Calculated properties

## GaN(0001) with 3.8 × 10¹⁴ HCl/cm² adsorbed on an initial termination of 75% Ga–OH and 25% Ga–H2O, removal of one surface atom as GaCl3(g), A = 1.05 nm² per surface cell
r2SCAN+rVV10 results
remark: not checked against measurements; a rebuilt layer, which a real surface needn't reach; an upper bound; the polar slab has an unscreened field; the starting surface has a lower form
removal energy (at the easiest site found, with any ligands taken from the surface): 4.24 eV